crystal  functional  remark  reaction energy at infinite separation of the adsorbed species [eV]
the reaction Ru(CH3C(CH2)CHC(CH2)CH2)* → Ru* + CH3C(CH2)CHC(CH2)CH2* on Ru(10-15)  optB88-vdW//rev-vdW-DF2  this method puts whole depositions too far uphill  -0.08